{"compound": "amorphous Y57Si29Al14 oxide", "method": "r2SCAN with HSE06's shift", "remark": "a learned potential made the glass", "calculated Tauc gap [eV]": 5.915, "refractive index at 633 nm": 1.810}
{"compound": "Sb₅₈Te₄₂ glass (at.%)", "method": "r2SCAN with HSE06's shift", "remark": "a learned potential made the glass; this method failed a lab check: Tauc gap, between like materials", "calculated Tauc gap [eV]": 0.410}
{"compound": "(Ta₂O₅)₀.₂₈₂(TiO₂)₀.₅(GeO₂)₀.₂₁₈ glass", "method": "r2SCAN with HSE06's shift", "remark": "a learned potential made the glass", "calculated Tauc gap [eV]": 4.349, "refractive index at 633 nm": 2.139}
{"compound": "Ge₁₆Se₇₀S₁₄ glass (at.%)", "method": "r2SCAN with HSE06's shift", "remark": "a learned potential made the glass; this method failed a lab check: Tauc gap, between like materials", "calculated Tauc gap [eV]": 1.858}
{"compound": "(Nb₂O₅)₀.₂₉₉(HfO₂)₀.₄₂₉(TiO₂)₀.₂₇₃ glass", "method": "r2SCAN with HSE06's shift", "remark": "a learned potential made the glass", "calculated Tauc gap [eV]": 4.157, "refractive index at 633 nm": 2.217}
{"compound": "(Al₂O₃)₀.₃₃₃(HfO₂)₀.₆₆₇ glass", "method": "r2SCAN with HSE06's shift", "remark": "a learned potential made the glass", "calculated Tauc gap [eV]": 5.721, "refractive index at 633 nm": 1.912}
{"compound": "amorphous Si83Zr17 oxynitride with 75% N", "method": "r2SCAN with HSE06's shift", "remark": "a learned potential made the glass", "calculated Tauc gap [eV]": 3.398, "refractive index at 633 nm": 2.071}
{"compound": "amorphous Si89Ti11 oxide", "method": "r2SCAN with HSE06's shift", "remark": "a learned potential made the glass", "calculated Tauc gap [eV]": 5.288, "refractive index at 633 nm": 1.539}
{"compound": "amorphous La41Ti40Ta19 oxide", "method": "r2SCAN with HSE06's shift", "remark": "a learned potential made the glass", "calculated Tauc gap [eV]": 4.579, "refractive index at 633 nm": 2.150}
{"compound": "Ge₂₉Te₆₁Se₁₀ glass (at.%)", "method": "r2SCAN with HSE06's shift", "remark": "a learned potential made the glass; this method failed a lab check: Tauc gap, between like materials", "calculated Tauc gap [eV]": 0.702}
{"compound": "(B₂O₃)₀.₂₇₄(SiO₂)₀.₅₁₉(Al₂O₃)₀.₂₀₇ glass", "method": "r2SCAN with HSE06's shift", "remark": "a learned potential made the glass", "calculated Tauc gap [eV]": 7.174, "refractive index at 633 nm": 1.496}
{"compound": "(ZrO₂)₀.₆₄₉(TiO₂)₀.₂₁₃(La₂O₃)₀.₀₆₄(HfO₂)₀.₀₇₄ glass", "method": "r2SCAN with HSE06's shift", "remark": "a learned potential made the glass", "calculated Tauc gap [eV]": 4.503, "refractive index at 633 nm": 2.186}